DFT results

hafnium zirconate (HfZrO<sub>4</sub>) (Pc, monoclinic), substitutional Fe on the Hf site, total spin moment of 5 μB in the -1 charge state and 4 μB in the -2 charge state | HSE06 | trap level E<sub>t</sub> − E<sub>v</sub> (1-/2-): 3.37 eV | trap depth E<sub>c</sub> − E<sub>t</sub> (1-/2-): 2.25 eV
amorphous In-Zn oxide (In:Zn = 1:1), Zn atom (bonded to 4 O at 1.91 to 2.01 Å), defect-free, quenched sample 5 | r2SCAN with semicore states (remark: such values missed their lab check; a learned potential made the glass; the sign means little, as η is near 1) | nuclear quadrupole coupling constant C_Q of ⁶⁷Zn: 13.8 MHz
rhodium monosilicide (RhSi) (Pnma, orthorhombic), Pd diffusing by the vacancy mechanism, substitutional on the Si site, paired with a Si vacancy, b < a < c setting | PBEsol on r2SCAN geometries (remark: not checked against measurements) | impurity–vacancy binding energy (positive if attractive): 0.33 eV
wurtzite aluminium nitride (P6<sub>3</sub>mc, hexagonal), pair made of substitutional Be on the Al site and substitutional C on the N site, charge -1, spin 1/2, about C3v symmetry, nucleus: Al with 3 N at 1.89 to 1.93 Å and 1 C at 1.90 Å, 1.9 Å from the atom with the most spin, mean of 3 alike | HSE06 | quadrupole coupling constant C<sub>Q</sub>(²⁷Al): -8.86 MHz | η: 0.60 | net spin within the atom's Voronoi cell: 0.012 electrons | l = 0 projected spin population in the atom's PAW sphere: -0.003 electrons | net p-electron spin within the atom's projector augmented-wave sphere: -0.001 electrons | d-orbital spin population in the atom's PAW sphere: 0.006 electrons
bare Ru(0001), band of the S-C stretch of CH2 bonded to C and S (one mode per cell) at the reacting site after the step EtSH → SEt* + H* (EtSH dissociates at a bond to H), 1.0 nm² cell | r2SCAN+rVV10 (remark: the product may have lower forms) | mean bond distance of the stretching bonds: 1.835 Å | Cartesian interatomic force constant along the bond: 8.2 eV/Å²
amorphous In-Ga-Zn oxide (In:Ga:Zn = 4:1:1), O atom (bonded to 4 In; 2.67 Å from the defect) at an O vacancy holding one H (charge -1; as H on metal; the missing O was bonded to 4 In; nearest metals In at 1.8 Å, In at 2.1 Å, In at 2.5 Å, In at 2.5 Å and Ga at 3.4 Å) | r2SCAN (remark: such values missed their lab check; a learned potential made the glass; it may ionize in a larger cell; metals trap two of the electrons, and in HSE06 such forms are almost never as stable as charge +1; the sign means little, as η is near 1) | C_Q(¹⁷O): -1.69 MHz | quadrupole asymmetry parameter η: 0.95
a-HfO<sub>2</sub> with 6.7 OH per nm², modified by swapping OH for F at 6.7 per nm², recoil ejection of HfF from the surface, outward-normal kick to the whole HfF group incl. shared ligands, 4 Hf-O, 2 Hf-F and 1 F-Hf bonds to the surface, Hf 3.49 Å below the highest atom, 1.19 nm² cell, 0 K, one trajectory, 25.7 eV recoil, departing fragment = kicked atoms plus ligands that stayed on them, minus any that broke away | r2SCAN molecular dynamics (remark: a learned potential made the glass) | drag-back force on the escaping fragment at 10.27 fs: 7.23 eV/Å | drag-back force on the escaping fragment at 21.75 fs: 8.52 eV/Å | drag-back force on the escaping fragment at 34.23 fs: 7.20 eV/Å | drag-back force on the escaping fragment at 47.89 fs: 1.95 eV/Å | drag-back force on the escaping fragment at 61.44 fs: 6.44 eV/Å | drag-back force on the escaping fragment at 78.47 fs: 5.63 eV/Å
missing oxygen atom in amorphous In-W oxide with an In-to-W atomic ratio of 14:1, average over sites | HISS (remark: a learned potential made the glass; leaves out levels buried in the valence band, so may be too shallow; some of its traps are shallow in r2SCAN, and may ionise in a larger cell) | position of the filled Kohn-Sham defect state relative to the CBM, q = 0: -1.31 eV
bixbyite diindium trioxide, pair made of substitutional Hf on the In site and a F interstitial, charge +1, spin 1/2, on the In site with 6 O at a mean 2.19 Å, about C1 symmetry, nucleus: F with 1 Hf at 2.07 Å, 1 In at 2.17 Å and 1 O at 2.23 Å, part of the defect, 2.23 Å from the atom with the most spin | HSE06 (remark: a lower, rearranged state exists; in a test radical the isotropic part was over 25% off the all-electron value) | smallest-magnitude ¹⁹F HFC tensor principal component: 7.08 MHz | ¹⁹F principal hyperfine coupling constant (intermediate in magnitude): 10.4 MHz | ¹⁹F hyperfine A-tensor eigenvalue with the largest absolute value: 440 MHz | core spin-polarization component of the ¹⁹F isotropic HFCC: -100 MHz
β-Si3N4(0001) with 6.0 OH and 6.0 NH per nm², etch step (*N)2(*NH)Si(OH) + HF(g) → (*N)2(*NH)SiF + H2O(g) (HF replacing OH), 1.50 nm² cell | RPBE//r2SCAN+rVV10 (remark: not checked against measurements; the surface is metastable, as it has a lower form) | adsorption energy E<sub>ads</sub> before reaction (negative = exothermic): -0.26 eV | ΔE (separated reactants → separated products): -0.41 eV
a Si dangling bond (backed by three Si) near the interface of SiO2 on Si(001) (model 3), 0.8 Å into the Si from interface 2, total charge 0, reaction: Si• + H2O → Si-OH + H | r2SCAN + transition-state theory with a kT/h prefactor (remark: one path at one site in one model; the bonds that change differ from those named; the released atom ends up bonded, not free; an end point may not be fully relaxed; the path dips below its end; the products have a lower arrangement; not checked against measurements) | log10 k_−1 (k_−1 in s⁻¹, reverse step, ZPE-corrected) at 125 °C: 3.4 | log10 k_−1 (k_−1 in s⁻¹, reverse step, ZPE-corrected) at 400 °C: 7.5
wurtzite gallium mononitride (P6<sub>3</sub>mc, hexagonal), pair made of substitutional Ca on the Ga site and substitutional Li on the Ga site, charge -2, spin 1/2, about Cs symmetry, nucleus: Ga with 4 N at 1.92 to 1.96 Å, 4.65 Å from the atom with the most spin, mean of 2 alike | PBEsol on HSE06 geometries (remark: the isotropic part lacks core polarization) | ⁶⁹Ga isotropic hyperfine coupling: 1.05 MHz | dipolar hyperfine coupling T(⁶⁹Ga) (A∥ = A<sub>iso</sub> + 2T): 1.90 MHz